Calculated properties

Si0.5Ge0.5(100):OH,H with OH on Si and H on Ge in each dimer, alternating sides along the row, HfCl4 adsorbed on a full inhibitor layer of (dimethylamino)trimethylsilane (bound by SiMe3(NMe2) + H* → SiC3H9* + C2H7N; 3.3 per nm²), less one molecule per cell,, 1.22 nm² cell by HSE06-D3(BJ)//r2SCAN+rVV10 (remark: not checked against measurements; one random arrangement of the alloy) => molecular adsorption energy (negative if bound) -1.27 eV
bare Cu(111), (cyclopentadienyl)tris(dimethylamido)hafnium adsorbed on a full inhibitor layer of (dimethylamino)dimethyl(octyl)silane (bound by SiMe2(nOct)(NMe2) → SiC12H28N* + ½ H2; 1.3 per nm²), 1.48 nm² cell, gas at 10 Pa by transition-state theory on rev-vdW-DF2//r2SCAN+rVV10 (remark: not checked against measurements; with estimated vibrations) => log10(equilibrium coverage) of the molecularly adsorbed species at 250 °C, as a fraction of sites and with reactions neglected -9.6
bare cubic TaN(100), distorted, (dimethylamino)trimethylsilane adsorbed, 1.54 nm² cell by RPBE//r2SCAN+rVV10 (remark: not checked against measurements; a structure isn't fully relaxed; its electronic state is in doubt; the ideal slab's distortion is peculiar to this cell) => molecular adsorption energy (negative if bound) 0.75 eV
Ru(0001) (clean surface), reaction TiBr4 → TiBr3* + Br* at a full inhibitor layer of (dimethylamino)trimethylsilane (bound by SiMe3(NMe2) → SiC5H14N* + ½ H2; 1.9 per nm²), 1.57 nm² cell, gas at 10 Pa by transition-state theory on rev-vdW-DF2//r2SCAN+rVV10 (remark: not checked against measurements; from a constrained structure, not a true saddle; the adsorbed precursor is ionized, so this holds only at about one per cell; the inhibitors move aside, over an unknown barrier; the top may be a constrained point on the way into the layer; with estimated vibrations) => Arrhenius activation energy referenced to the adsorbed state at 400 °C 0.37 eV, log10 of the first-order rate constant for reaction of the adsorbed species, in s⁻¹, at 400 °C 10.0, log10 of the forward rate per site in s⁻¹ at 400 °C, ignoring the reverse reaction 1.0
model of the native oxide film on cobalt, wurtzite CoO(0001) with bridging OH at a surface density of 5.7 nm⁻², reaction O-H* + Ru(tmm)(CO)3 → O-Ru(CO)3(tmm·H)* (Ru(tmm)(CO)3 = tricarbonyl(trimethylenemethane)ruthenium) at a full inhibitor layer of butanethiol (bound by BuSH + OH* → C4H9S* + H2O; 5.7 per nm²), less one molecule per cell,, 1.40 nm² cell by optB88-vdW//r2SCAN+rVV10 (remark: not checked against measurements; a higher saddle may lie on the way; from a constrained structure, not a true saddle; this method nearly closes the oxide's gap) => ΔE‡ relative to the separated reactants 2.54 eV, surface reaction barrier starting from the adsorbed state 3.20 eV, TS energy on the inhibited surface relative to that on the uninhibited surface, each at its best site 2.38 eV
hydroxylated wurtzite ZnO(0001) (5.6 bridging OH/nm²), reaction Ru(EtCp)2 → Ru(EtCp)* + EtCp* (Ru(EtCp)2 = bis(ethylcyclopentadienyl)ruthenium) at a full inhibitor layer of aniline (bound by aniline + OH* → C6H6N* + H2O; 4.9 per nm²), 1.44 nm² cell by optB88-vdW//r2SCAN+rVV10 (remark: not checked against measurements; from a constrained structure, not a true saddle; the polar slab has an unscreened field) => ΔE‡ relative to the separated reactants 8.69 eV, surface reaction barrier starting from the adsorbed state 9.67 eV, TS energy on the inhibited surface relative to that on the uninhibited surface, each at its best site 8.36 eV
Mo(110) (clean surface), reaction Mo(CO)6 → Mo(CO)6* (between the inhibitors) at a full inhibitor layer of iodoethane (bound by EtI → C2H5* + I*; 2.6 per nm²), less one molecule per cell,, 1.54 nm² cell, gas at 10 Pa by transition-state theory on optB88-vdW//r2SCAN+rVV10 (remark: not checked against measurements; from a constrained structure, not a true saddle; the inhibitors move aside, over an unknown barrier; the top is only an upper limit; the top may be a constrained point on the way into the layer; with estimated vibrations) => lg(r_net / s⁻¹) per site, competing pathways excluded, T = 150 °C 4.2, lg(r_net / s⁻¹) per site, competing pathways excluded, T = 250 °C 4.2, lg(r_net / s⁻¹) per site, competing pathways excluded, T = 350 °C 4.1
clean (100) surface of TiN, reaction C3H7Cl2Si* + H2 → C3H8Cl2Si + H* at a full inhibitor layer of trichloro(propyl)silane (bound by Si(nPr)Cl3 → SiC3H7Cl2* + Cl*; 1.7 per nm²), 1.78 nm² cell, gas at 10 Pa by transition-state theory on rev-vdW-DF2//r2SCAN+rVV10 (remark: r2SCAN+rVV10 missed its lab check on layers' densities and losses) => Arrhenius activation energy referenced to the adsorbed state at 250 °C 1.21 eV, log10 of the first-order rate constant for reaction of the adsorbed species, in s⁻¹, at 250 °C 0.6, log10 kr (reverse reaction, kr in s⁻¹) at 250 °C 9.3, Arrhenius activation energy for product desorption into the gas phase at 250 °C 1.24 eV, log10[k_des(product) (s⁻¹)] at 250 °C 5.6, base-10 logarithm of the reactive sticking coefficient, 250 °C -16.1